[revPBE] matlockite-type SrFCl in P4/nmm, under biaxial strain of +2.4% in the (001) plane, other dimensions fixed: computed energy band gap = 6.16 eV
[r²SCAN] PtAs₂ (platinum arsenide) in Pa3̄: computed energy band gap = 0.35 eV; vs experiment: band gap = 0.5 eV (ceramic, thermal gap, approximate, resistivity vs temperature)